First-principles data

Compound  System  Functional  Remark  Result
S–In pair (neutral atoms, isolated)  lowest state identified, spin-unrestricted SCF  scalar-relativistic r2SCAN  -  net number of unpaired electrons at 0.25 Å 1; net number of unpaired electrons at 0.3 Å 1; net number of unpaired electrons at 0.35 Å 1; net number of unpaired electrons at 0.4 Å 3; net number of unpaired electrons at 0.5 Å 1; net number of unpaired electrons at 0.6 Å 1
Ru–La pair (neutral atoms, isolated)  lowest state identified, spin-unrestricted SCF  scalar-relativistic CCSD(T)  unlike r2SCAN's  net number of unpaired electrons at 0.7 Å 3
Xe–La pair (neutral atoms, isolated)  lowest state identified, spin-unrestricted SCF  scalar-relativistic Hartree-Fock  unlike r2SCAN's  net number of unpaired electrons at 0.9 Å 1; net number of unpaired electrons at 1.8 Å 3; net number of unpaired electrons at 2.6 Å 3; net number of unpaired electrons at 2.8 Å 3
S–W pair (neutral atoms, isolated)  lowest state identified, spin-unrestricted SCF  scalar-relativistic CCSD(T)  less sure, as one determinant describes the pair poorly; unlike r2SCAN's  net number of unpaired electrons at 1.8 Å 2; net number of unpaired electrons at 2 Å 2
an isolated pair of neutral H atoms  lowest electronic state found, spin-unrestricted  scalar-relativistic r2SCAN  -  net number of unpaired electrons at 0.05 Å 0.00; net number of unpaired electrons at 0.07 Å 0.00; net number of unpaired electrons at 0.1 Å 0.00; net number of unpaired electrons at 0.125 Å 0.00; net number of unpaired electrons at 0.15 Å 0.00; net number of unpaired electrons at 0.2 Å 0.00
Sr–W pair (neutral atoms, isolated)  lowest state identified, spin-unrestricted SCF  scalar-relativistic r2SCAN  -  net number of unpaired electrons at 0.35 Å 4; net number of unpaired electrons at 0.4 Å 0.00; net number of unpaired electrons at 0.45 Å 0.00; net number of unpaired electrons at 0.5 Å 0.00; net number of unpaired electrons at 0.6 Å 0.00; net number of unpaired electrons at 0.7 Å 0.00
Ne–Lu pair (neutral atoms, isolated)  lowest state identified, spin-unrestricted SCF  scalar-relativistic r2SCAN  -  net number of unpaired electrons at 0.6 Å 1; net number of unpaired electrons at 0.9 Å 1; net number of unpaired electrons at 1 Å 1; net number of unpaired electrons at 1.1 Å 1; net number of unpaired electrons at 1.2 Å 1; net number of unpaired electrons at 1.3 Å 1
K–Kr pair (neutral atoms, isolated)  lowest state identified, spin-unrestricted SCF  scalar-relativistic r2SCAN  -  net number of unpaired electrons at 1.2 Å 1; net number of unpaired electrons at 1.3 Å 1; net number of unpaired electrons at 1.4 Å 1; net number of unpaired electrons at 1.5 Å 1; net number of unpaired electrons at 1.6 Å 1; net number of unpaired electrons at 1.8 Å 1